Simulation summary

## cubic Ba2 O6 S1 Sr1 (Fm3̄m)
HSE06 results
remark: without LO-TO splitting
highest phonon wavenumber at q = 0 (without LO–TO splitting): 779 cm^-1

## tetragonal BaPbO3 (I4/mcm), +2% biaxial strain in the (100) plane, other dimensions held
r2SCAN results
remark: without LO-TO splitting
highest phonon wavenumber at q = 0 (without LO–TO splitting): 571 cm^-1

## CsRbLi2Zn2O4 (C222), -1% uniaxial strain along [001]
r2SCAN+D3(BJ)-ATM results
remark: without LO-TO splitting
highest phonon wavenumber at q = 0 (without LO–TO splitting): 570 cm^-1

## rhombohedral Ca2 Ga1 O6 Pt1 (R3̄), under 8 GPa
MACE-MPA-0 (machine-learned potential) results
remark: without LO-TO splitting
highest phonon wavenumber at q = 0 (without LO–TO splitting): 704 cm^-1

## rhombohedral Bi2 Pb3 Te6 (R3̄m)
GFN1-xTB (tight binding) results
remark: without LO-TO splitting
highest phonon wavenumber at q = 0 (without LO–TO splitting): 186 cm^-1

## orthorhombic La2 Mg1 Sc1 (Pmm2)
PET-OMat-S (machine-learned potential) results
remark: without LO-TO splitting
highest phonon wavenumber at q = 0 (without LO–TO splitting): 189 cm^-1

## rhombohedral Ag3 Fr1 P2 Rb2 (R3̄m)
PBEsol results
remark: without LO-TO splitting
highest phonon wavenumber at q = 0 (without LO–TO splitting): 311 cm^-1

## monoclinic Cd1 Pb3 S1 Se1 Te2 (Cm)
PBEsol results
remark: without LO-TO splitting
highest phonon wavenumber at q = 0 (without LO–TO splitting): 221 cm^-1

## Au2CdSiSeTe3 (Cm)
BEEF-vdW results
remark: without LO-TO splitting
highest phonon wavenumber at q = 0 (without LO–TO splitting): 356 cm^-1

## Y2Se3 (P-3m1)
HSE12 results
remark: without LO-TO splitting
highest phonon wavenumber at q = 0 (without LO–TO splitting): 208 cm^-1

## orthorhombic Nb2 P4 W1 Zr1 (Pmm2)
PET-OMat-S (machine-learned potential) results
remark: without LO-TO splitting
highest phonon wavenumber at q = 0 (without LO–TO splitting): 395 cm^-1

## BaSrAg2P2 (P-3m1), -1.2% biaxial strain in the (0001) plane
N12 results
remark: without LO-TO splitting
highest phonon wavenumber at q = 0 (without LO–TO splitting): 261 cm^-1

## triclinic C2 Cl1 N1 O1 (P1̄), under 6 GPa
r2SCAN+D3(BJ) results
remark: without LO-TO splitting
highest phonon wavenumber at q = 0 (without LO–TO splitting): 2321 cm^-1

## rhombohedral Ag3 Mn3 O4 (R3̄m)
r2SCAN results
remark: not the ground state; without LO-TO splitting
highest phonon wavenumber at q = 0 (without LO–TO splitting): 601 cm^-1

## monoclinic Ca1 Rb2 S4 Th1 (P2/m)
PBEsol results
remark: without LO-TO splitting
highest phonon wavenumber at q = 0 (without LO–TO splitting): 289 cm^-1

## orthorhombic Li2 Se3 Sn1 (Imm2)
SG4 results
remark: without LO-TO splitting
highest phonon wavenumber at q = 0 (without LO–TO splitting): 362 cm^-1

## Al2S2IBr (Cm), +1.2% shear strain between [010] and [100]
rev-vdW-DF2 results
remark: without LO-TO splitting
highest phonon wavenumber at q = 0 (without LO–TO splitting): 474 cm^-1

## monoclinic Cu1 S3 Sc1 Sn1 (P2₁/m)
HSE06 results
remark: without LO-TO splitting
highest phonon wavenumber at q = 0 (without LO–TO splitting): 307 cm^-1

## tetragonal Cd1 Hg2 Te4 Zn1 (I4̄)
MACE-MPA-0 (machine-learned potential) results
remark: without LO-TO splitting
highest phonon wavenumber at q = 0 (without LO–TO splitting): 154 cm^-1

## hexagonal Au1 Ga1 Zr1 (P6₃mc)
HSE06 results
remark: without LO-TO splitting
highest phonon wavenumber at q = 0 (without LO–TO splitting): 214 cm^-1

## tetragonal Ag2 Au1 Mn1 S4 (I4̄2m), (001) plane strained biaxially by +1%, remaining dimensions unchanged
r2SCAN results
remark: without LO-TO splitting
highest phonon wavenumber at q = 0 (without LO–TO splitting): 345 cm^-1

## orthorhombic platinum monosilicide, +2% strain along the [001] axis, no transverse cell relaxation
r2SCAN results
remark: without LO-TO splitting
highest phonon wavenumber at q = 0 (without LO–TO splitting): 400 cm^-1

## orthorhombic F2 Te1 Th1 (Pmmn), -0.8% strain applied along the [001] axis
PBEsol results
remark: without LO-TO splitting
highest phonon wavenumber at q = 0 (without LO–TO splitting): 384 cm^-1

## trigonal Nb1 S1 Se3 W1 (P3m1), -1.6% (0001) biaxial strain
GFN1-xTB (tight binding) results
remark: doubtful: it relaxed to a cell whose proportions differ from the given one's by over 8%; without LO-TO splitting
highest phonon wavenumber at q = 0 (without LO–TO splitting): 342 cm^-1

## orthorhombic nickel monoboride (Pnma)
PET-OMAD-S (machine-learned potential) results
remark: without LO-TO splitting
highest phonon wavenumber at q = 0 (without LO–TO splitting): 782 cm^-1

## rhombohedral Ca1 Cd2 Se4 Zn1 (R3m)
PET-MAD-S 1.6 (machine-learned potential) results
remark: without LO-TO splitting
highest phonon wavenumber at q = 0 (without LO–TO splitting): 256 cm^-1

## cubic Fe1 V3 (Pm3̄n)
HSE06 results
remark: without LO-TO splitting
highest phonon wavenumber at q = 0 (without LO–TO splitting): 372 cm^-1

## cotunnite HfO2 (Pnma), +1.2% biaxial strain in the (001) plane
r2SCAN results
remark: without LO-TO splitting
highest phonon wavenumber at q = 0 (without LO–TO splitting): 701 cm^-1
experiment: unstrained HfO2 (monoclinic, P21/c): highest zone-centre phonon = 774 cm⁻¹ (highest Raman-active mode, Raman spectroscopy)

## orthorhombic Cd5 Se3 Te2 (Imm2), in the Hg₅Se₃Te₂ lattice
SevenNet-0+D3(BJ) (machine-learned potential) results
remark: without LO-TO splitting
highest phonon wavenumber at q = 0 (without LO–TO splitting): 172 cm^-1

## orthorhombic Ge1 N4 Si1 Sn1 (Imma)
PBEsol results
remark: without LO-TO splitting
highest phonon wavenumber at q = 0 (without LO–TO splitting): 817 cm^-1

## cubic Mg1 Rh1 Zn1 Zr1 (F4̄3m)
PET-OMat-S (machine-learned potential) results
remark: without LO-TO splitting
highest phonon wavenumber at q = 0 (without LO–TO splitting): 261 cm^-1

## trigonal Hf2 Pt1 S5 Se1 (P3m1)
HSE06+D3(BJ) results
remark: without LO-TO splitting
highest phonon wavenumber at q = 0 (without LO–TO splitting): 357 cm^-1